{"compound": "GaAl2Zr", "space_group": "I4/mmm", "method": "DFT (LDA)", "frequency of the lowest Γ-point optical mode (negative values denote imaginary frequencies) [cm-1]": 67.06}
{"compound": "AgRh2Y3", "space_group": "P4/mmm", "system": "(001) biaxial strain, ε = +1.5%", "method": "DFT-HSE06", "frequency of the lowest Γ-point optical mode (negative values denote imaginary frequencies) [cm-1]": 53.10}
{"compound": "SrTiSb", "space_group": "I4/mmm", "system": "on the lattice of SrScSb", "method": "DFT-HSE06", "frequency of the lowest Γ-point optical mode (negative values denote imaginary frequencies) [cm-1]": 67.64}
{"compound": "Ba2Y2LiAg3", "space_group": "I4mm", "system": "-1% uniaxial strain along [001]", "method": "DFT-r2SCAN", "frequency of the lowest Γ-point optical mode (negative values denote imaginary frequencies) [cm-1]": 46.12}
{"compound": "LiNO3", "space_group": "R-3c", "method": "DFT-PBEsol", "frequency of the lowest Γ-point optical mode (negative values denote imaginary frequencies) [cm-1]": 128.8}
{"compound": "OsFrF6", "space_group": "R-3m", "method": "DFT-r2SCAN", "frequency of the lowest Γ-point optical mode (negative values denote imaginary frequencies) [cm-1]": -36.56}
{"compound": "AlCu2Ti", "space_group": "Fm-3m", "system": "-3% strain applied along the [110] axis", "method": "DFT-r2SCAN", "frequency of the lowest Γ-point optical mode (negative values denote imaginary frequencies) [cm-1]": 141.0}
{"compound": "AgPtTi", "space_group": "I4mm", "system": "at the lattice parameters of TiNiAg", "method": "DFT-HSE06", "frequency of the lowest Γ-point optical mode (negative values denote imaginary frequencies) [cm-1]": 164.1}
{"compound": "WAlO4", "space_group": "C2/m", "method": "PET-MAD-S 1.6 (machine-learned potential)", "frequency of the lowest Γ-point optical mode (negative values denote imaginary frequencies) [cm-1]": 162.9}
{"compound": "Rb2AuF", "space_group": "Cmcm", "method": "CAM-B3LYP", "frequency of the lowest Γ-point optical mode (negative values denote imaginary frequencies) [cm-1]": -73.10}
{"compound": "CdNaCsS2", "space_group": "I-4m2", "method": "PET-OMat-S (machine-learned potential)", "frequency of the lowest Γ-point optical mode (negative values denote imaginary frequencies) [cm-1]": 30.23, "average lattice thermal conductivity at 300 K [W/mK]": 0.761, "lattice thermal conductivity κ⊥ (normal to c) at 300 K [W/mK]": 0.989, "c-axis phonon thermal conductivity κph at T = 300 K [W/mK]": 0.306, "direction-averaged lattice contribution to the thermal conductivity at 300 K with every element isotopically pure [W/mK]": 0.764}
{"compound": "Rh4NiAu", "space_group": "P4/mmm", "method": "DFT-r2SCAN", "frequency of the lowest Γ-point optical mode (negative values denote imaginary frequencies) [cm-1]": 74.43}